When InVCSn (P3m1) (at 1.5 GPa) is calculated with r2SCAN, the calculated band gap is 0.0 eV. When Li3Ag3Sn2 intermetallic (R3m) (+1% [1-100] uniaxial strain) is calculated with PBE+D3, the density of states within about 0.2 eV of the Fermi level is 0.252 states/eV per atom. We ran vdW-DF2 on ordered CuGa0.5Al0.5S2 (I-4) (under biaxial strain of +2.25% in the (001) plane) and found that its hole mass (harmonic mean over directions) is 0.558 m_e, its energy relative to the unstrained cell is 5.124 meV/atom and its mean in-plane stress, positive in tension is 1.695 GPa. When tin lead silicide (Sn2PbSi) (Pmm2) (under biaxial strain of +1.5% in the (001) plane) is calculated with MACE-MPA-0 (machine-learned potential), the energy relative to the unstrained cell is 1.539 meV/atom and the mean in-plane stress, positive in tension is 0.503 GPa.